Simulation summary

CaNiGe (P4/nmm, No. 129), Ga dopant on a Ge site, 1 in every 8 substituted by HSE → density of states N(E) averaged over approximately E_F ± 0.4 eV 0.516 states/eV per atom
V₂Ru₃Ir₃ (Pm, No. 6), neutral missing Ir atom (site 1 of 3), 32-atom supercell by HSE → density of states N(E) averaged over approximately E_F ± 0.4 eV 0.647 states/eV per atom
CaRu₄Sn₆ (I-42m, No. 121), Bi dopant on a Sn site (site 1 of 2), 1 in every 18 substituted by r2SCAN+SOC → density of states N(E) averaged over approximately E_F ± 0.4 eV 0.566 states/eV per atom
Sc₈As₃SeS₄ (R-3m, No. 166), Sn dopant on an As site, 1 in every 6 substituted by GGA-PBEsol → density of states N(E) averaged over approximately E_F ± 0.4 eV 0.413 states/eV per atom
Y₂ZnGa₃ (P3m1, No. 156), neutral missing Y atom (site 1 of 2), 24-atom supercell by HISS → density of states N(E) averaged over approximately E_F ± 0.4 eV 0.252 states/eV per atom
CaZn2Al2 (Cmme), Tl substituting for Al (5-fold site), 1 in 12 by HISS → density of states N(E) averaged over approximately E_F ± 0.4 eV 0.293 states/eV per atom
ordered Zr₀.₅Ti₀.₅N (I4₁/amd, No. 141), neutral Zr-on-Ti antisite, 32-atom supercell by r2SCAN+SOC → density of states N(E) averaged over approximately E_F ± 0.4 eV 0.404 states/eV per atom
Zr₂V₃Cr (R-3m, No. 166), Hf dopant on a Zr site, 1 in every 8 substituted by GGA-PBEsol → density of states N(E) averaged over approximately E_F ± 0.4 eV 1.430 states/eV per atom
Ni2Pt2Al3Si5 (Fmm2) by HSE (remark: doubtful) → density of states N(E) averaged over approximately E_F ± 0.4 eV 0.204 states/eV per atom
La4Pd3Rh (Cm) by r²SCAN → density of states N(E) averaged over approximately E_F ± 0.4 eV 0.662 states/eV per atom, Voigt–Reuss–Hill shear modulus 18.67 GPa, Young's modulus E in the Hill approximation 51.60 GPa, energy of mixing ΔE_mix (reference states: LaRh and LaPd, both in space group Cmcm) -11.93 meV/atom, VRH Poisson's ratio 0.382, polycrystalline longitudinal sound velocity 3.468 km/s
ZrTaMo14 (Cmmm) by r²SCAN → density of states N(E) averaged over approximately E_F ± 0.4 eV 0.525 states/eV per atom
Sr₅Ge₂Si (I4/mcm, No. 140), neutral N interstitial defect, 32-atom supercell by GGA-PBEsol → density of states N(E) averaged over approximately E_F ± 0.4 eV 0.620 states/eV per atom
TaMo2S3Se3 (Cm), neutral Ta-on-Mo antisite (next to 1 S and 5 Se), 27-atom cell by r2SCAN+D3(BJ) → density of states N(E) averaged over approximately E_F ± 0.4 eV 0.403 states/eV per atom
Ti₅NbIr₆ (Immm, No. 71), neutral missing Ti atom (next to 8 Ir, 2 Nb and 2 Ti), 24-atom supercell by r2SCAN+SOC → density of states N(E) averaged over approximately E_F ± 0.4 eV 0.615 states/eV per atom
RuPdGaAl (F-43m, No. 216), Ni dopant on an Al site, 25% Ni-doped by r²SCAN → density of states N(E) averaged over approximately E_F ± 0.4 eV 0.531 states/eV per atom
InCu₃Au₄Sn₄ (C2/m, No. 12) by GGA-PBEsol → density of states N(E) averaged over approximately E_F ± 0.4 eV 0.346 states/eV per atom, Voigt–Reuss–Hill shear modulus 23.44 GPa, Young's modulus E in the Hill approximation 64.89 GPa, VRH Poisson's ratio 0.384, polycrystalline longitudinal sound velocity 3.303 km/s, polycrystalline shear wave velocity 1.433 km/s
SnSi₅ (P3m1, No. 156), neutral H interstitial defect, 36-atom supercell by GGA-PBEsol → density of states N(E) averaged over approximately E_F ± 0.4 eV 0.190 states/eV per atom
Ti₂NAs (P6₃/mmc, No. 194), Pb dopant on a Ti site, 1 in every 16 substituted by GGA-PBEsol → density of states N(E) averaged over approximately E_F ± 0.4 eV 0.464 states/eV per atom
Co4B3 (C2/c), neutral Co vacancy (site 1 of 2), 42-atom cell by HSE (remark: doubtful: the cells may be in different spin or electronic states, so their differences needn't come from the stated change) → density of states N(E) averaged over approximately E_F ± 0.4 eV 0.147 states/eV per atom, spin polarization near E_F 45.12 %, total spin magnetic moment of the cell 31 μ_B, largest local spin magnetic moment μ_spin 1.697 μ_B
Mg₂Rh₃In (Cmmm, No. 65), neutral Mg-on-Rh antisite (next to 4 In and 4 Mg), 54-atom supercell by GGA-PBEsol → density of states N(E) averaged over approximately E_F ± 0.4 eV 0.436 states/eV per atom
TaTi₃C₄ (Cmmm, No. 65), neutral missing C atom (next to 2 Ta and 4 Ti), 32-atom supercell by GGA-PBEsol → density of states N(E) averaged over approximately E_F ± 0.4 eV 0.235 states/eV per atom
FeCoPd2P2 (P-4m2), Li substituting for Pd, 1 in 8 by r2SCAN-L → density of states N(E) averaged over approximately E_F ± 0.4 eV 0.558 states/eV per atom
Mg₃RhPt₂ (P-3m1, No. 164), neutral missing Rh atom, 48-atom supercell by rev-vdW-DF2 → density of states N(E) averaged over approximately E_F ± 0.4 eV 0.266 states/eV per atom
Hf₅Zr₂C₃N₄ (Cm, No. 8), Ti dopant on a Zr site (next to 3 C and 3 N), 1 in every 6 substituted by HSE → density of states N(E) averaged over approximately E_F ± 0.4 eV 0.204 states/eV per atom
ZnV₂O₄ (I4₁/amd, No. 141), Cd dopant on a Zn site, 1 in every 4 substituted by HSE (remark: not the ground state) → density of states N(E) averaged over approximately E_F ± 0.4 eV 0.001 states/eV per atom, total spin magnetic moment of the cell 16 μ_B, largest local spin magnetic moment μ_spin 1.667 μ_B
NbNiSi (Pnma, No. 62) by TM → density of states N(E) averaged over approximately E_F ± 0.4 eV 0.617 states/eV per atom
Sr2RuGa6 (P-3), In substituting for Ga, 1 in 18 by GGA-PBEsol → density of states N(E) averaged over approximately E_F ± 0.4 eV 0.446 states/eV per atom
CoCuAl₂ (Fm-3m, No. 225), Ni dopant on a Cu site, 1 in every 8 substituted by HSE → density of states N(E) averaged over approximately E_F ± 0.4 eV 0.359 states/eV per atom
TiMo₃S₅Se₃ (P3m1, No. 156), P dopant on a Se site (site 3 of 3), 1 in every 9 substituted by vdW-DF-C09 → density of states N(E) averaged over approximately E_F ± 0.4 eV 0.277 states/eV per atom
Hf₂Zn₃Al₃ (Pmmm, No. 47), Ni dopant on a Zn site (next to 4 Al, 4 Hf and 4 Zn), 1 in every 12 substituted by HSE (remark: doubtful: the average over energy may be far from the value at the Fermi level itself, and can even change the other way) → density of states N(E) averaged over approximately E_F ± 0.4 eV 0.243 states/eV per atom
La₄GaSb (C2/c, No. 15) by r²SCAN → density of states N(E) averaged over approximately E_F ± 0.4 eV 1.000 states/eV per atom
EuZn₂Sb₂ (P-3m1, No. 164), In dopant on a Zn site, (0001) biaxial strain ε_∥ = -2% (ordered-cell indexing), 1 of 12 sublattice sites by r²SCAN → density of states N(E) averaged over approximately E_F ± 0.4 eV 0.377 states/eV per atom, spin polarization near E_F 72.49 %, total spin magnetic moment of the cell 42.51 μ_B, largest local spin magnetic moment μ_spin 6.910 μ_B